DFT results

O_i in amorphous InGaZnO4, at a site where it rests at charge 0 as a peroxide ion, with O bonded to In at 2.15 Å, Ga at 2.20 Å, In at 2.30 Å, and O bonded to Ga at 1.95 Å, Zn at 2.13 Å; HISS (remark: a learned potential made the glass; not checked against measurements, and a related check on crystals missed; a single hole may be bound too weakly; one site in one model; includes a lasting rearrangement of the glass); (0/-) CTL below the CBM: -0.08 eV; (-/2-) CTL below the CBM: 1.96 eV; (0/-) CTL above the VBM: 3.37 eV; (-/2-) CTL above the VBM: 1.33 eV